First-principles data

Boltzmann equation in PET-MAD, on a structure that the potential relaxed and DFT didn't gives tetragonal CdAg$_{2}$SiTe$_{4}$ (I$\bar{4}$2m, no. 121) (temperature: 300) a mean phonon thermal conductivity κ$_{ph}$ at room temperature from the Peierls-Boltzmann equation with a learned interatomic potential of 1.36 W/m·K, a MLIP-BTE lattice thermal conductivity κ$_{L}$ in the best-conducting direction at room temperature of 1.37 W/m·K, a MLIP-BTE phonon thermal conductivity at room temperature, minimised over all directions of 1.33 W/m·K, a ratio of κ$_{L}$ along the most conductive direction to that along the least conductive at room temperature (Boltzmann transport, ML interatomic potential) of 1.03, a MLIP-BTE average κ$_{lat}$ at room temperature with no isotope scattering of 1.38 W/m·K and a MLIP-predicted mean relative line width of the phonon modes at room temperature from the Peierls-Boltzmann equation of 3.80 %.
Boltzmann equation in PET-MAD, on a structure that the potential relaxed and DFT didn't predicts that orthorhombic Cd$_{3}$CaO$_{4}$ (Imm2, no. 44) (temperature: 300) has a mean phonon thermal conductivity κ$_{ph}$ at room temperature from the Peierls-Boltzmann equation with a learned interatomic potential of 12.38 W/m·K, a MLIP-BTE lattice thermal conductivity κ$_{L}$ in the best-conducting direction at room temperature of 18.77 W/m·K, a MLIP-BTE phonon thermal conductivity at room temperature, minimised over all directions of 7.69 W/m·K, a ratio of κ$_{L}$ along the most conductive direction to that along the least conductive at room temperature (Boltzmann transport, ML interatomic potential) of 2.44, a MLIP-BTE average κ$_{lat}$ at room temperature with no isotope scattering of 12.59 W/m·K and a MLIP-predicted mean relative line width of the phonon modes at room temperature from the Peierls-Boltzmann equation of 2.58 %.
Boltzmann equation in PET-OMAD, on a structure that the potential relaxed and DFT didn't predicts that monoclinic PtAgO$_{2}$ (P2/m, no. 10) (temperature: 300) has a mean phonon thermal conductivity κ$_{ph}$ at room temperature from the Peierls-Boltzmann equation with a learned interatomic potential of 7.05 W/m·K, a MLIP-BTE lattice thermal conductivity κ$_{L}$ in the best-conducting direction at room temperature of 12.89 W/m·K, a MLIP-BTE phonon thermal conductivity at room temperature, minimised over all directions of 2.05 W/m·K, a ratio of κ$_{L}$ along the most conductive direction to that along the least conductive at room temperature (Boltzmann transport, ML interatomic potential) of 6.30, a MLIP-BTE average κ$_{lat}$ at room temperature with no isotope scattering of 7.12 W/m·K and a MLIP-predicted mean relative line width of the phonon modes at room temperature from the Peierls-Boltzmann equation of 6.17 %.
Boltzmann equation in PET-MAD, on a structure that the potential relaxed and DFT didn't predicts that monoclinic lutetium orthotantalate (P2/c, no. 13) (temperature: 300) has a mean phonon thermal conductivity κ$_{ph}$ at room temperature from the Peierls-Boltzmann equation with a learned interatomic potential of 5.42 W/m·K, a MLIP-BTE lattice thermal conductivity κ$_{L}$ in the best-conducting direction at room temperature of 6.73 W/m·K, a MLIP-BTE phonon thermal conductivity at room temperature, minimised over all directions of 3.43 W/m·K, a ratio of κ$_{L}$ along the most conductive direction to that along the least conductive at room temperature (Boltzmann transport, ML interatomic potential) of 1.96, a MLIP-BTE average κ$_{lat}$ at room temperature with no isotope scattering of 5.42 W/m·K and a MLIP-predicted mean relative line width of the phonon modes at room temperature from the Peierls-Boltzmann equation of 2.22 %.
Boltzmann equation in PET-OMat, on a structure that the potential relaxed and DFT didn't predicts that Cr3(PO4)2 (P21/c) (temperature: 300) (remark: without scattering by spins) has a mean phonon thermal conductivity κ$_{ph}$ at room temperature from the Peierls-Boltzmann equation with a learned interatomic potential of 4.87 W/m·K, a MLIP-BTE lattice thermal conductivity κ$_{L}$ in the best-conducting direction at room temperature of 6.05 W/m·K, a MLIP-BTE phonon thermal conductivity at room temperature, minimised over all directions of 4.17 W/m·K, a ratio of κ$_{L}$ along the most conductive direction to that along the least conductive at room temperature (Boltzmann transport, ML interatomic potential) of 1.45, a MLIP-BTE average κ$_{lat}$ at room temperature with no isotope scattering of 4.88 W/m·K and a κ$_{L}$ along a at room temperature (MLIP, BTE) of 4.38 W/m·K.
Boltzmann equation in PET-MAD, on a structure that the potential relaxed and DFT didn't predicts that Ag2Al2TeS3 (C2) (temperature: 300) has a mean phonon thermal conductivity κ$_{ph}$ at room temperature from the Peierls-Boltzmann equation with a learned interatomic potential of 0.879 W/m·K, a MLIP-BTE lattice thermal conductivity κ$_{L}$ in the best-conducting direction at room temperature of 1.00 W/m·K, a MLIP-BTE phonon thermal conductivity at room temperature, minimised over all directions of 0.78 W/m·K, a ratio of κ$_{L}$ along the most conductive direction to that along the least conductive at room temperature (Boltzmann transport, ML interatomic potential) of 1.28, a MLIP-BTE average κ$_{lat}$ at room temperature with no isotope scattering of 0.88 W/m·K and a MLIP-predicted mean relative line width of the phonon modes at room temperature from the Peierls-Boltzmann equation of 4.20 %.
Boltzmann equation in PET-MAD, on a structure that the potential relaxed and DFT didn't predicts that triclinic dimagnesium diborate (temperature: 300) has a mean phonon thermal conductivity κ$_{ph}$ at room temperature from the Peierls-Boltzmann equation with a learned interatomic potential of 8.43 W/m·K, a MLIP-BTE lattice thermal conductivity κ$_{L}$ in the best-conducting direction at room temperature of 10.40 W/m·K, a MLIP-BTE phonon thermal conductivity at room temperature, minimised over all directions of 6.60 W/m·K, a ratio of κ$_{L}$ along the most conductive direction to that along the least conductive at room temperature (Boltzmann transport, ML interatomic potential) of 1.58, a MLIP-BTE average κ$_{lat}$ at room temperature with no isotope scattering of 8.57 W/m·K and a MLIP-predicted mean relative line width of the phonon modes at room temperature from the Peierls-Boltzmann equation of 1.55 %.
Boltzmann equation in PET-OMAD, on a structure that the potential relaxed and DFT didn't gives tetragonal GaInAg$_{2}$Se$_{4}$ (I$\bar{4}$, no. 82) (temperature: 300) a mean phonon thermal conductivity κ$_{ph}$ at room temperature from the Peierls-Boltzmann equation with a learned interatomic potential of 0.94 W/m·K, a MLIP-BTE lattice thermal conductivity κ$_{L}$ in the best-conducting direction at room temperature of 0.98 W/m·K, a MLIP-BTE phonon thermal conductivity at room temperature, minimised over all directions of 0.87 W/m·K, a ratio of κ$_{L}$ along the most conductive direction to that along the least conductive at room temperature (Boltzmann transport, ML interatomic potential) of 1.12, a MLIP-BTE average κ$_{lat}$ at room temperature with no isotope scattering of 0.95 W/m·K and a MLIP-predicted mean relative line width of the phonon modes at room temperature from the Peierls-Boltzmann equation of 5.79 %.